Simulation summary

## Ge(100)-p(2×2) + 1.6 N/nm², adsorbed on the bare buckled-dimer surface, removal of one surface atom as Ge(g), periodic surface cell, 1.28 nm² in area
RPBE//r2SCAN+rVV10 results
remark: not checked against measurements; a rebuilt layer, which a real surface needn't reach; an upper bound
removal energy (at the easiest site found, with any ligands taken from the surface): 3.78 eV

## TiN (100) surface, bare before adsorption, with 11.2 × 10¹⁴ H atoms/cm² adsorbed, removal of one surface atom as NH3(g), periodic surface cell, 0.71 nm² in area
r2SCAN+rVV10 results
remark: not checked against measurements; a rebuilt layer, which a real surface needn't reach; an upper bound
removal energy (at the easiest site found, with any ligands taken from the surface): 1.19 eV

## RuAl (110) surface, bare before adsorption, with 4.0 × 10¹⁴ H atoms/cm² adsorbed, removal of one surface atom as AlH3(g), periodic surface cell, 1.00 nm² in area
rev-vdW-DF2//r2SCAN+rVV10 results
remark: not checked against measurements; an upper bound; r2SCAN+rVV10's magnetism here may be an artefact
removal energy (at the easiest site found, with any ligands taken from the surface): 6.72 eV

## anatase-phase TiO2(101) slab, bare at the start, after O → 2 F replacement at 7.8 O sites per nm², removal of one surface atom as TiF4(g), periodic surface cell, 1.16 nm² in area
RPBE//r2SCAN+rVV10 results
remark: not checked against measurements; a rebuilt layer, which a real surface needn't reach; an upper bound
removal energy (at the easiest site found, with any ligands taken from the surface): 0.00 eV

## monolayer MoS2, after adsorbing 1.4 H per nm², removal of one surface atom as SH(g), 1.40 nm² cell
HSE06//r2SCAN+rVV10 results
remark: not checked against measurements; an upper bound
removal energy (at the easiest site found, with any ligands taken from the surface): 2.41 eV

## H-terminated Si(111) (one H per top Si atom) with 2.6 H per nm² replaced by I, removal of one surface atom as SiI(g), periodic surface cell, 1.15 nm² in area
HSE06//r2SCAN+rVV10 results
remark: not checked against measurements; an upper bound
removal energy (at the easiest site found, with any ligands taken from the surface): 6.29 eV

## NiAl (110) surface, bare before adsorption, with 1.1 × 10¹⁴ Br atoms/cm² adsorbed, removal of one surface atom as Ni(g), periodic surface cell, 0.92 nm² in area
rev-vdW-DF2//r2SCAN+rVV10 results
remark: not checked against measurements; an upper bound
removal energy (at the easiest site found, with any ligands taken from the surface): 5.54 eV

## rearranged amorphous SiO2 with free OH groups after adsorption of 4.1 HF/nm², removal of one surface atom as H2O(g), periodic surface cell, 1.45 nm² in area
r2SCAN+rVV10 results
remark: not checked against measurements; a rebuilt layer, which a real surface needn't reach; an upper bound; one patch of a glass that a learned potential made
removal energy (at the easiest site found, with any ligands taken from the surface): 0.84 eV

## clean Ir(111) surface after uptake of 11.8 Cl atoms/nm², removal of one surface atom as IrCl2(g), periodic surface cell, 0.76 nm² in area
RPBE//r2SCAN+rVV10 results
remark: not checked against measurements; a rebuilt layer, which a real surface needn't reach; an upper bound
removal energy (at the easiest site found, with any ligands taken from the surface): 1.59 eV

## initially bare wurtzite ZnO(10-10), after adsorbing 3.0 HBr per nm², removal of one surface atom as H2O(g), 1.34 nm² cell
HSE06//r2SCAN+rVV10 results
remark: not checked against measurements; an upper bound
removal energy (at the easiest site found, with any ligands taken from the surface): 3.00 eV

## clean Rh(111) surface after uptake of 5.4 H atoms/nm², removal of one surface atom as Rh(g), periodic surface cell, 0.75 nm² in area
rev-vdW-DF2//r2SCAN+rVV10 results
remark: not checked against measurements; an upper bound; its electronic state is in doubt; r2SCAN+rVV10's magnetism here may be an artefact
removal energy (at the easiest site found, with any ligands taken from the surface): 7.38 eV

## initially bare α-Al2O3(0001), after adsorbing 7.3 HBr per nm², removal of one surface atom as H2O(g), 1.37 nm² cell
RPBE//r2SCAN+rVV10 results
remark: not checked against measurements; a rebuilt layer, which a real surface needn't reach; an upper bound
removal energy (at the easiest site found, with any ligands taken from the surface): 1.33 eV

## La2O3 (0001) facet (hexagonal phase, hydroxylated with OH, rearranged) after an areal HF uptake of 6.7 nm⁻², removal of one surface atom as H2O(g), periodic surface cell, 1.20 nm² in area
rev-vdW-DF2//r2SCAN+rVV10 results
remark: not checked against measurements; a rebuilt layer, which a real surface needn't reach; an upper bound
removal energy (at the easiest site found, with any ligands taken from the surface): 1.12 eV

## rearranged form of amorphous InGaZnO4 with OH, after replacing 3.4 OH per nm² by F, removal of one surface atom as GaF3(g), 1.16 nm² cell
rev-vdW-DF2//r2SCAN+rVV10 results
remark: not checked against measurements; an upper bound; one patch of a glass that a learned potential made
removal energy (at the easiest site found, with any ligands taken from the surface): 5.83 eV

## clean Al(111) surface after uptake of 21.8 F atoms/nm², removal of one surface atom as AlF(g), periodic surface cell, 0.83 nm² in area
rev-vdW-DF2//r2SCAN+rVV10 results
remark: not checked against measurements; a rebuilt layer, which a real surface needn't reach; an upper bound
removal energy (at the easiest site found, with any ligands taken from the surface): 2.92 eV

## Si0.5Ge0.5(100)-(2×1) precovered with 1 ML H (one per dimer atom), after adsorptive uptake of 6.5 O/nm², removal of one surface atom as GeO(g), periodic surface cell, 1.23 nm² in area
r2SCAN+rVV10 results
remark: not checked against measurements; a rebuilt layer, which a real surface needn't reach; an upper bound; one random arrangement of the alloy
removal energy (at the easiest site found, with any ligands taken from the surface): 4.63 eV